Simulation summary

## Fe2Mn3Ge3 (P6_3/mcm)
r2SCAN meta-GGA results
formation energy: -0.14 eV/atom

## CaGe3O4 (P-62c)
HSE06 hybrid DFT results
theoretical band gap: 3.07 eV